Simulation summary

crystal & symmetry & case & measured & functional & remark & result \\
\hline
As2SO6 & #15 & - & - & DFT (r2SCAN) & doubtful: two programs disagree under PBEsol & lattice constant b 4.789 Å; lattice constant c 9.049 Å \\
thortveitite-type Sc2Ge2O7 & - & - & refractive index 1.847 & HSE06+BSE & - & binding energy of the lowest direct exciton 0.922 eV; energy of the lowest bright exciton 5.499 eV; refractive index at 589 nm with excitons 1.955 \\
La4NiIn3 & Pmm2 & - & - & hybrid DFT (HSE06) & - & calculated band gap 0.0 eV \\
Ga3BP3Sb & #38 & - & - & AM05 & - & formation energy -0.2 eV/atom \\
strontium cadmium mercury arsenide (Sr4CdHgAs4) & #8 & - & - & DFT (PBEsol) & doubtful: the gap is so narrow that the bands may be inverted & mean electron effective mass 0.07 m_e \\
LaNbSe4 & C2/c & - & - & DFT (PBEsol) & - & formation energy -1.2 eV/atom \\
intermetallic MnCuPtAu & #47 & - & - & DFT (PBEsol) & - & longitudinal speed of sound in a polycrystal 4.305 km/s; transverse speed of sound in a polycrystal 2.146 km/s; elastic Debye temperature 295.6 K \\
zinc molybdenum oxide (Zn3MoO6) & #146 & - & - & DFT (r2SCAN) & - & density 5.976 g/cm³; mean distance to the nearest neighbour 1.895 Å; lattice constant a 5.183 Å; lattice constant c 13.90 Å; mean distance from the Zn site to its 6 nearest neighbours 2.166 Å \\
Zn3CdO2S2 & #5 & (001) in-plane biaxial strain of +3% & - & OFR2 & - & energy relative to the unstrained cell 9.542 meV/atom; mean in-plane stress, positive in tension 3.199 GPa \\
intermetallic BaAg2Sn2 & #139 & - & - & DFT (PBEsol) & - & formation energy -0.4 eV/atom \\
LaPdNiP2 & I-4m2 & - & - & MACE-MPA-0 (machine-learned potential) & - & lowest optical phonon at the zone centre (negative if imaginary) 54.37 cm⁻¹ \\
intermetallic LiPtGa & #194 & - & - & DFT (LDA) & - & calculated band gap 0.0 eV \\
platinum zinc germanide (Pt2Zn2Ge) & #164 & - & - & BLYP & doubtful: it relaxed to a cell whose proportions differ from the given one's by over 8% & density of states within about 0.2 eV of the Fermi level 0.311 states/eV per atom \\
iridium boride (Ir2B3) & #194 & - & - & DFT (r2SCAN) & - & density of states within about 0.2 eV of the Fermi level 0.214 states/eV per atom; shear modulus (Hill average) 119.4 GPa; Young's modulus (Hill average) 316.6 GPa; elastic constant C11 383.9 GPa; elastic constant C12 224.0 GPa; elastic constant C13 201.7 GPa \\
Mg3BAsO3 & #194 & - & - & DFT (PBEsol) & - & lowest optical phonon at the zone centre (negative if imaginary) -250.0 cm⁻¹ \\
In2GaPAs2 & #156 & - & - & DFT (r2SCAN) & - & density 5.178 g/cm³; mean distance to the nearest neighbour 2.513 Å; lattice constant a 4.168 Å; lattice constant c 10.24 Å; mean distance from the As site to its 4 nearest neighbours 2.556 Å \\